Simulation summary

the Σ5 (210)[001] symmetric tilt grain boundary in fluorite CoSi2 was studied in r2SCAN (remark: may include another fault beside the boundary; a lower structure may exist), where its largest interstitial site radius, taken to the nearest atomic centre rather than the atom's surface equals 2.45 Å.
the asymmetric 61.9° grain boundary (1 -5 5)/(-7 -1 1) (Σ17) in CsCl-type OsAl was studied in r2SCAN, where its largest-hole radius (distance to nearest atomic nucleus) equals 2.27 Å.